DFT results

When alpha-Bi2SeO5 ((100) plane strained biaxially by -1.5%) is calculated with DFT-HSE06, the calculated min. direct gap is 4.003 eV. We ran PBE0 on La2NiSnO6 in P21/c, no. 14 (opposite spins on successive (001) layers) and found that its calculated min. direct gap is 5.223 eV and its maximum local spin moment is 1.726 μ_B.